First-principles data

According to r2SCAN meta-GGA, CuHg2InS4 [Pmn21, orthorhombic] has a minimum Cu–S interatomic distance of 2.29 angstrom, a minimum In–S interatomic distance of 2.49 angstrom and a minimum Hg–S interatomic distance of 2.57 angstrom. According to r2SCAN+U, holmium orthoferrite [Pnma, orthorhombic] has a minimum Fe–O interatomic distance of 2.00 angstrom and a minimum Ho–O interatomic distance of 2.21 angstrom. According to r2SCAN+U, CuF6Ni [R-3, rhombohedral] has a minimum Cu–F interatomic distance of 1.88 angstrom and a minimum Ni–F interatomic distance of 1.89 angstrom. At the r2SCAN meta-GGA level, SrMgAsF [P4/nmm] shows a minimum Sr–F interatomic distance of 2.50 angstrom and a minimum Mg–As interatomic distance of 2.66 angstrom. At the r2SCAN meta-GGA level, cubic cadmium(II) fluoride shows a minimum Cd–F interatomic distance of 2.33 angstrom. At the r2SCAN+rVV10 level, AuSeO3 [P-1] shows a minimum Se–O interatomic distance of 1.68 angstrom and a minimum Au–O interatomic distance of 1.99 angstrom. According to r2SCAN meta-GGA, divanadium carbide [P-3m1, trigonal] has a minimum V–C interatomic distance of 2.02 angstrom. At the r2SCAN meta-GGA level, Pb5Zr2Ti3O15 [Pmm2] shows a minimum Ti–O interatomic distance of 1.74 angstrom, a minimum Zr–O interatomic distance of 1.96 angstrom and a minimum Pb–O interatomic distance of 2.46 angstrom. At the r2SCAN meta-GGA level, Ba2Nb2O7 [Cmc21, orthorhombic] shows a minimum Nb–O interatomic distance of 1.80 angstrom and a minimum Ba–O interatomic distance of 2.58 angstrom. According to r2SCAN meta-GGA, NpCuPO [P4/nmm] has a minimum Np–O interatomic distance of 2.31 angstrom and a minimum Cu–P interatomic distance of 2.37 angstrom. At the r2SCAN+U level, F6FeSi [P-1, triclinic] shows a minimum Si–F interatomic distance of 1.69 angstrom and a minimum Fe–F interatomic distance of 2.05 angstrom. According to r2SCAN+rVV10, Cs2AgSbCl6 double perovskite [Fm-3m] has a minimum Sb–Cl interatomic distance of 2.64 angstrom, a minimum Ag–Cl interatomic distance of 2.67 angstrom and a minimum Cs–Cl interatomic distance of 3.75 angstrom.